| Formula | Case | Method | Remark | Out-of-plane electric field in the film (negative if it opposes the polarization) [MV/cm] |
|---|---|---|---|---|
| orthorhombic (Pca2_1) Hf0.5Zr0.5O2(111) ferroelectric capacitor with Ru(0001) electrodes at zero bias | 6 cation planes thick, ordered alloy, hcp Ru strained to fit the film, abrupt single-domain model, polarization counted from cubic fluorite, with Sn in place of all the outermost cations at its top interface, polarized toward the top interface | r2SCAN+rVV10 | not checked against measurements | 2.0 |